Simulation summary

Q: What does GGA-PBE give for AlMo (Cmmm) (on the lattice of TiMo) (remark: without LO-TO splitting)?
A: The ω_max(Γ) is 359 1/cm.

Task: estimate the LDA result for 1T-PtSe2 (P-3m1) (remark: without LO-TO splitting).
Answer: ω_max(Γ) 219 1/cm

Q: What does GGA-PBE give for SnSiO4 (Pnc2)?
A: The hole eff. mass (directional harmonic avg.) is 1.856 m0, the G_VRH is 41.93 GPa, the Young's modulus (Voigt–Reuss–Hill average) is 111.0 GPa, the Voigt-Reuss-Hill Poisson ratio ν_VRH is 0.323 and the polycrystalline longitudinal elastic wave velocity vl is 5.338 km/s.

Task: estimate the MACE-MPA-0 (machine-learned potential) result for W5Ge3Si7 (Fmm2).
Answer: formation enthalpy -0.22 eV atom⁻¹